the N-terminated rock-salt TiN(111) / fcc Cu(111) junction, listed from the bottom up, matched at 9:13 surface cells, strained by up to 0.8%, each crystal's close-packed rows turned from the last one's by 14°
functional: r2SCAN
remark: this method missed its lab check; an idealized interface
work of adhesion (between the lower TiN and the upper Cu): 1.87 J/m²

N-terminated rock-salt TaN(111) / L12 Al3Sc(111) junction, listed bottom to top, common cell with 13:4 surface unit cells, peak strain 1.6%, successive crystals' close-packed directions rotated 14°
functional: RPBE
remark: the same calculation in r2SCAN missed its lab check; an idealized interface; a lower structure may exist
work of adhesion (between the lower TaN and the upper Al3Sc): 1.16 J/m²

fcc Cu(001) capped by fcc Ir(001), listed from the bottom up, coherent, strained by up to 3.8%, close-packed rows parallel
functional: PBEsol
remark: the same calculation in r2SCAN missed its lab check; an idealized interface
work of adhesion (between the lower Cu and the upper Ir): 4.80 J/m²

bcc W(110) / C11b WSi2(110) junction, listed bottom to top, common cell with 10:4 surface unit cells, peak strain 0.5%, successive crystals' close-packed directions rotated 5°
functional: r2SCAN
remark: this method missed its lab check; an idealized interface
work of adhesion (between the lower W and the upper WSi2): 4.71 J/m²

(111)-oriented rocksalt-TaN/fcc-Cu heterointerface with N termination on the TaN side, listed bottom to top, common cell with 9:13 surface unit cells, peak strain 1.2%, successive crystals' close-packed directions rotated 14°
functional: r2SCAN
remark: this method missed its lab check; an idealized interface
work of adhesion (between the lower TaN and the upper Cu): 1.00 J/m²

junction of face-centered cubic copper (111) with RuSi(110) in the CsCl structure, listed bottom to top, common cell with 20:9 surface unit cells, peak strain 1.1%, successive crystals' close-packed directions rotated 14°
functional: RPBE
remark: the same calculation in r2SCAN missed its lab check; an idealized interface
work of adhesion (between the lower Cu and the upper RuSi): 1.94 J/m²

Mo-terminated A15 Mo3Al(001) / 7 atomic planes of N-terminated rock-salt TiN(111) / Mo-terminated A15 Mo3Al(001) junction, layers bottom-up, 3:10:3 surface cells, max. strain 3.1%, close-packed directions parallel
functional: r2SCAN
remark: this method missed its lab check; an idealized interface; a lower structure may exist
work of adhesion (between the TiN and the upper Mo3Al): 3.77 J/m²

hcp Ti(0001) / RuAl(110) (CsCl type) junction, listed bottom to top, common cell with 10:6 surface unit cells, peak strain 0.8%, successive crystals' close-packed directions rotated 19°
functional: PBEsol
remark: the same calculation in r2SCAN missed its lab check; an idealized interface
work of adhesion (between the lower Ti and the upper RuAl): 4.79 J/m²

junction of hcp titanium with hcp ruthenium, both (0001)-oriented, lowest-energy of 3 small configurations, bottom to top, 13:16 surface-cell matching, strain up to 1.1%, close-packed rows rotated 14° between crystals, ~50% of atoms randomly swapped between the two interface planes
functional: PBEsol
remark: the same calculation in r2SCAN missed its lab check; the mixing is imposed, and needn't be stable
work of adhesion (between the lower Ti and the upper Ru, including the energy of unmixing): 6.09 J/m²

D513 Ni2Al3(11-20) / 4 atomic planes of hcp Ru(0001) / D513 Ni2Al3(11-20) junction, bottom-to-top order, 2:11:2 commensurate interface supercell (surface cells per layer), max. strain 3%, layer-to-layer twist of close-packed rows 2°, then 2°
functional: r2SCAN
remark: this method missed its lab check; an idealized interface
work of adhesion (between the Ru and the upper Ni2Al3): 4.01 J/m²

C54 TiSi2(001) / C11b WSi2(110) junction, listed from the bottom up, strained by up to 2.7%, close-packed rows parallel, with a the shortest axis and c the longest
functional: RPBE
remark: the same calculation in r2SCAN missed its lab check; an idealized interface
work of adhesion (between the lower TiSi2 and the upper WSi2): 3.77 J/m²

the Rh2Si-terminated MnP-type RhSi(101) / 7 atomic planes of Ta-terminated rock-salt TaN(111) / Rh2Si-terminated MnP-type RhSi(101) junction, listed from the bottom up, matched at 4:12:4 surface cells, strained by up to 3.1%, each crystal's close-packed rows turned from the last one's by 11° then 11°, the two leads aligned
functional: PBEsol
remark: the same calculation in r2SCAN missed its lab check; an idealized interface; a layer is distorted or partly rebuilt
work of adhesion (between the TaN and the upper RhSi): 4.78 J/m²

bcc Mo(110) / one sheet of graphene / bcc W(110) junction, stacking order bottom→top, 8:11:8 surface-cell matching, strains up to 2.3%, each layer's close-packed direction rotated by 11°, then 11°, relative to the one beneath, sheet aligned by its zigzag rows
functional: vdW-DF-cx
remark: the same calculation in r2SCAN missed its lab check; an idealized interface; a layer is distorted or partly rebuilt
work of adhesion (between the lower Mo and the graphene): 1.63 J/m²
work of adhesion (between the graphene and the upper W): 1.35 J/m²

coincidence interface of Al3Sc(111) with two sheets of graphene, 3:16 surface unit cell match, twist angle 30°, graphene strain 1.8% and 1.8%
functional: RPBE+D4
remark: the same calculation in r2SCAN missed its lab check; an idealized interface
work of adhesion: 0.31 J/m²

Rh/TiN/Rh trilayer of fcc Rh(111) and rock-salt TiN(001), the TiN being 4 atomic planes thick, bottom/middle/top, surface cell ratio 16:11:16, ε$_{max}$ = 1.6%, in-plane rotation of close-packed rows between adjacent crystals 4° (lower interface), 4° (upper interface), twin-related leads
functional: r2SCAN
remark: this method missed its lab check; an idealized interface; it has moments that may be an artifact
work of adhesion (between the TiN and the upper Rh): 2.12 J/m²

hcp/bcc Ti(0001)/Mo(110) heterointerface, the lowest in energy of 3 small samples, listed from the bottom up, matched at 14:15 surface cells, strained by up to 0.7%, close-packed rows parallel, with about 50% of the atoms exchanged at random between the two interfacial planes
functional: r2SCAN
remark: this method missed its lab check; the mixing is imposed, and needn't be stable
work of adhesion (between the lower Ti and the upper Mo, including the energy of unmixing): 5.29 J/m²